Relaxed structures from a DFT study of the aqueous cleavage of the Si-N bond of Si(NHSiH3)3-NH2 (a cluster model of silicon nitride) by NH3; 3 further explicit waters

They can include metastable forms and fragments. Learned potentials proposed many of the starting structures.

The reactants' complex (23 H, 5 N, 3 O and 4 Si atoms, singlet), relaxed in B3LYP-D4 in a continuum of water:
35
pbc="F F F"
Si 3.508 1.452 -1.461
N 2.678 0.968 -0.022
Si 1.381 -0.159 0.071
N 1.283 -0.933 -1.461
Si -0.031 -0.829 -2.58
N -0.068 0.718 0.368
Si -0.3 2.418 0.128
N 1.526 -1.362 1.311
N -3.633 0.102 -0.197
O -2.616 -1.188 2.044
O -0.915 0.447 3.448
O -0.738 -3.012 1.07
H 4.306 0.353 -2.066
H 4.435 2.552 -1.095
H 2.571 1.939 -2.504
H 3.026 1.37 0.85
H 2.027 -1.586 -1.713
H -1.297 -1.39 -2.036
H -0.312 0.575 -2.972
H 0.344 -1.603 -3.79
H -0.907 0.178 0.585
H 0.423 3.23 1.141
H 0.161 2.865 -1.21
H -1.752 2.692 0.253
H 1.509 -1.023 2.275
H 2.307 -2.013 1.216
H -3.555 1.121 -0.152
H -3.127 -0.193 -1.035
H -4.62 -0.109 -0.36
H -2.99 -0.718 1.242
H -2 -1.864 1.678
H -0.296 0.727 2.755
H -1.553 -0.132 2.957
H -0.858 -3.147 0.118
H 0.082 -2.446 1.145

The products' complex (23 H, 5 N, 3 O and 4 Si atoms, singlet), relaxed in B3LYP-D4 in a continuum of water:
35
pbc="F F F"
Si -0.397 -1.412 3.37
N -0.423 -0.018 2.358
Si -0.441 -0.045 0.613
N -1.866 0.398 -0.297
Si -2.755 -0.665 -1.318
N -0.717 -1.823 0.467
Si 0.357 -2.977 -0.199
N 3.05 1.66 -0.122
N -0.072 2.04 0.719
O 1.022 -0.162 -0.213
O 0.077 2.813 -2.215
O 0.788 0.216 -2.88
H 0.758 -2.319 3.143
H -1.628 -2.245 3.304
H -0.29 -0.913 4.772
H -0.36 0.869 2.852
H -2.133 1.377 -0.379
H -1.936 -1.346 -2.358
H -3.516 -1.722 -0.599
H -3.758 0.175 -2.036
H -1.592 -2.206 0.819
H 0.638 -2.791 -1.65
H 1.682 -3.044 0.479
H -0.269 -4.324 -0.055
H 3.881 1.23 -0.536
H 3.329 2.001 0.8
H 0.039 2.43 -0.228
H -0.837 2.552 1.168
H 2.837 2.486 -0.688
H 0.776 2.269 1.243
H 0.849 -0.04 -1.923
H 0.326 1.912 -2.532
H 0.792 3.39 -2.521
H 0.054 -0.308 -3.233
H 1.736 0.541 -0.125

An intermediate (23 H, 5 N, 3 O and 4 Si atoms, singlet), relaxed in B3LYP-D4 in a continuum of water:
35
pbc="F F F"
Si 0.225 -0.439 -2.961
N -0.208 0.765 -1.826
Si 0.077 0.73 -0.044
N -1.612 0.906 0.374
Si -2.929 0.654 -0.706
N 1.173 2.087 -0.021
Si 1.843 2.842 -1.417
N 0.403 0.613 2.046
N 2.296 -2.023 1.738
O -1.25 -1.828 2.853
O -1.153 -2.755 0.236
O 0.711 -0.827 -0.134
H 1.683 -0.737 -3.013
H -0.463 -1.745 -2.764
H -0.163 0.047 -4.318
H -0.666 1.583 -2.224
H -1.887 1.015 1.348
H -3.06 1.681 -1.774
H -2.928 -0.676 -1.375
H -4.171 0.725 0.116
H 1.518 2.449 0.866
H 2.619 1.932 -2.3
H 2.791 3.881 -0.922
H 0.849 3.543 -2.275
H 1.389 0.499 2.291
H 0.076 1.446 2.542
H 3.106 -1.495 2.071
H 2.662 -2.886 1.33
H 1.765 -2.297 2.568
H -2.141 -1.498 3.043
H -1.306 -2.184 1.934
H -0.501 -2.051 -0.016
H -1.943 -2.562 -0.291
H -0.105 -0.193 2.439
H 1.303 -1.201 0.588

An intermediate (23 H, 5 N, 3 O and 4 Si atoms, singlet), relaxed in B3LYP-D4 in a continuum of water:
35
pbc="F F F"
Si 2.684 -2.359 -0.26
N 1.919 -1.117 0.645
Si 0.397 -0.337 0.234
N 0.499 -0.905 -1.527
Si -0.517 -1.823 -2.545
N 0.345 1.352 -0.258
Si 0.008 1.962 -1.824
N -1.13 -1.225 0.484
N -2.02 1.808 2.024
O 2.184 2.041 2.735
O 0.251 0.321 1.99
O -3.207 0.439 -0.181
H 3.797 -2.885 0.586
H 3.308 -1.914 -1.538
H 1.815 -3.522 -0.588
H 2.3 -0.951 1.575
H -1.788 2.794 1.865
H -0.908 -3.127 -1.932
H 0.192 -2.118 -3.821
H -1.807 -1.163 -2.905
H 0.424 2.06 0.469
H -0.102 3.445 -1.691
H -1.279 1.493 -2.408
H 1.06 1.712 -2.848
H -2.568 1.443 1.214
H 1.481 1.397 2.445
H -1.213 -2.127 0.016
H -1.124 1.234 2.104
H -2.574 1.732 2.882
H 2.85 2.006 2.034
H 1.326 -0.563 -2.016
H 0.264 -0.38 2.657
H -3.012 0.861 -1.032
H -2.452 -0.217 -0.039
H -1.404 -1.368 1.455

An intermediate (23 H, 5 N, 3 O and 4 Si atoms, singlet), relaxed in B3LYP-D4 in a continuum of water:
35
pbc="F F F"
Si 1.516 -2.433 -0.492
N 1.065 -1.048 0.399
Si -0.17 0.164 -0.113
N -1.481 -0.457 0.969
Si -1.231 -1.651 2.168
N -0.703 -0.802 -1.556
Si -2.137 -1.731 -1.611
N 1.155 1.085 -1.365
N -1.48 1.666 -0.686
O 0.443 1.399 1.06
O 0.552 4.052 0.507
O 3.101 1.6 1.559
H 0.471 -3.479 -0.643
H 2.027 -2.152 -1.868
H 2.65 -3.082 0.236
H 1.684 -0.799 1.167
H -2.362 0.047 1.049
H -0.91 -3.011 1.663
H -0.188 -1.323 3.184
H -2.513 -1.783 2.929
H 2.13 1.488 1.389
H -2.184 -2.909 -0.707
H -3.392 -0.958 -1.36
H -2.261 -2.266 -3.001
H 0.755 1.478 -2.221
H 1.858 0.404 -1.66
H -1.797 2.211 0.12
H -2.311 1.272 -1.131
H 1.663 1.842 -0.901
H -1.095 2.343 -1.349
H -0.026 1.301 1.9
H 0.517 3.084 0.726
H -0.264 -0.652 -2.462
H 1.421 4.342 0.82
H 3.493 0.758 1.284
